Calculated properties

Hf3ZrRu4 in Pmmm, neutral Ru vacancy (next to 8 Hf), 32-atom cell by r2SCAN -> electronic density of states near the Fermi level (within about 0.4 eV) 0.279 states/eV per atom
In2BP3 in I-4m2, (100) surface, 7.5 Å film by HSE06 (remark: doubtful: it includes the strain energy of another functional's geometry) -> surface energy per unit area 0.53 J m⁻²
BaPdCuGa₂ in P4/nmm, #129 by PET-OMat-S (machine-learned potential) (remark: without LO-TO splitting) -> highest Γ-point phonon frequency 183 cm-1
CsSnSb in C2/m, #12, V_Sn⁰ center, 36-atom cell by r2SCAN -> electronic density of states near the Fermi level (within about 0.4 eV) 0.272 states/eV per atom
Y9AgPd5Cu3 in Cm, far pair by r2SCAN -> electronic density of states near the Fermi level (within about 0.4 eV) 0.636 states/eV per atom
Nb4CrN5 in I4/m, (100) surface, 10.3 Å film by r2SCAN+rVV10 -> magnetic moment 0.35 μB/atom
Ru₂CoNi₂Al₅ in P4/mmm, #123, Al_Ni⁰ center, 40-atom cell by r2SCAN (remark: doubtful: the result may have an error that comes from the set-up or the analysis) -> average nearest-neighbor outward relaxation at the defect site 0.045 angstrom
ZrTiSnS₆ in P3m1, #156, Ta_Ti center, 1 in 4 by LDA (remark: doubtful: it includes the strain energy of another functional's geometry) -> substitution energy 0.70 eV